Calculations on YTaO4 [P-4m2] with GW (G0W0 from PBE) yield a calculated VBM–CBM gap of 3.66 eV. When YTaO4 (phase not stated) is measured, the optical gap is 5.2 eV (luminescence excitation spectrum).
Calculations on cubic SnTiPb$_{2}$O$_{6}$ [No. 225] with HSEsol yield a calculated VBM–CBM gap of 4.10 eV.